Task: estimate the PBEsol ΔSCF on HSE06 geometries result for a Si atom (bonded to 4 Si at 2.41 to 2.54 Å; 0.8 Å from the defect's centre; 4.0 Å into the Si from the interface) at a Si vacancy (charge -1; spin moment 1 μB; 4.6 Å into the Si from the interface) in a stack of HfO₂-on-silicon system with (001) substrate orientation (remark: atoms' shifts narrowly missed their lab check; one small model of the interface; atoms move off their sites; the frozen core made Si's shifts 12% too large in test molecules).
Answer: initial-state part of the Si 2p shift (relative to the mean line inside the Si without the defect) 0.40 eV and final-state (screening) part of the Si 2p shift (relative to the mean line inside the Si without the defect) -0.18 eV

Q: What does PBEsol ΔSCF on HSE06 geometries give for a Si atom (bonded to 2 O at 1.62 to 1.66 Å and 2 Si at 2.37 to 2.42 Å; 3.8 Å from the defect's centre; 2.1 Å into the Si from the interface) at a Si vacancy (charge -1; spin moment 1 μB; 2.1 Å into the Si from the interface) in a stack of SiO₂ on Si(001) with 1.5% biaxial tension (remark: atoms' shifts narrowly missed their lab check; one small model of the interface; atoms move off their sites; the frozen core made Si's shifts 12% too large in test molecules)?
A: The initial-state part of the Si 2p shift (relative to the mean line inside the Si without the defect) is 0.51 eV and the final-state (screening) part of the Si 2p shift (relative to the mean line inside the Si without the defect) is 0.60 eV.

Q: What does PBEsol ΔSCF on HSE06 geometries give for a Si atom (bonded to 2 H at 1.48 to 1.49 Å, 1 O at 1.64 Å and 1 Ge at 2.38 Å; bonded to the added H; 0.2 Å into the amorphous SiO2 from the Si0.75Ge0.25/SiO2 interface at the channel's lower face) at interstitial H (charge 0; spin moment 1 μB; 1.4 Å into the amorphous SiO2 from the Si0.75Ge0.25/SiO2 interface at the channel's lower face) in a stack of HfO2/SiO2 on Si0.75Ge0.25(001) strained to Si (remark: atoms' shifts narrowly missed their lab check; one small model of the interface; the alloy is an ordered stand-in; the frozen core made Si's shifts 12% too large in test molecules; includes this model's interface dipole)?
A: The initial-state part of the Si 2p shift (relative to the mean line inside the Si0.75Ge0.25 without the defect) is 0.25 eV and the final-state (screening) part of the Si 2p shift (relative to the mean line inside the Si0.75Ge0.25 without the defect) is 0.76 eV.